Computed values

1. AgAu3In in P21/m: DFT-r2SCAN calculated energy band gap 0.00 eV
2. CuCrTeO6 in Pnn2: DFT-HSE06 calculated energy band gap 0.97 eV
3. Ca4N2S in Cmcm: QSGW calculated energy band gap 2.92 eV
4. ordered CuTe0.5S0.5 in P-4m2: DFT-HSE06 calculated energy band gap 0.00 eV